Computed values

With PBEsol ΔSCF on r2SCAN+rVV10 geometries, we obtain for a surface Cu atom (bonded to H and O, and to Si of the adsorbate; 0.6 Å below the adsorbate-free surface's top heavy atom; one of 2 alike) beside reacted Si2H6 (split into SiH3 (on Cu and O) and SiH3 (on Cu)) on bare Cu2O(111) (coverage 0.81 per nm²) (remark: its lab check passed, but had no case like this; another termination may be more stable; the surface is metastable, as it has a lower form; includes a rearrangement of the slab; other products may be lower; less sure for a transition metal in a compound) a copper 2p3/2 core-electron binding energy shift (ΔCEBE) from the same level in the substrate of 0.90 eV.